First-principles data

crystal; space group; case; functional; theoretical bandgap energy [eV]
Na₂CuAs; Cmcm; -1% strain applied along the [001] axis; r²SCANh; 1.39